orthorhombic YNbV5Sn6 (space group Cmm2, #35) | DFT (LDA) (remark: doubtful: it includes the strain energy of another functional's geometry) | excess enthalpy over a mechanical mixture of P6/mmm YNb6Sn6 and P6/mmm YV6Sn6 11.52 meV/atom